Computed values

| crystal | space group | case | functional | remark | result |
|---|---|---|---|---|---|
| GaN | - | Be-Mn pair (Be_i–Mn_Ga), charge +2, spin 2, about Cs symmetry, nucleus: Ga with 4 N at 1.94 to 1.98 Å, 3.22 Å from the atom with the most spin | r2SCAN on HSE06 geometries | - | ⁶⁹Ga quadrupolar coupling constant C_Q 7.79 MHz; Voronoi spin population of the atom 0.009 electrons |
| β-Ga2O3 | C2/m | N on O's site next to interstitial Ga, charge +1, spin 1/2, on the O site with 3 Ga at a mean 1.87 Å, about Cs symmetry, nucleus: Ga with 3 O at 1.85 to 1.95 Å, 1 N at 1.96 Å and 1 Ga at 2.52 Å, part of the defect and with the most spin | PBEsol on HSE06 geometries | this charge is never the stable one | ⁶⁹Ga quadrupolar coupling constant C_Q -22.3 MHz; Voronoi spin population of the atom 0.188 electrons |
| InGaZnO4 | P2/m, no. 10 | Zn-Sn pair (Zn_Ga–Sn_Ga), Ga and Zn ordered in rows, charge +1, spin 1/2, about C1 symmetry, nucleus: Ga with 5 O at 1.85 to 2.15 Å, 1.94 Å from the atom with the most spin | HSE06 | - | ⁶⁹Ga quadrupolar coupling constant C_Q 19.3 MHz; quadrupole asymmetry parameter 0.85; Voronoi spin population of the atom -0.011 electrons; PAW-sphere s spin population of the atom -0.004 electrons; p-orbital spin population in the atom's PAW sphere -0.009 electrons; N_d↑ − N_d↓ in the atom's PAW sphere -0.001 electrons |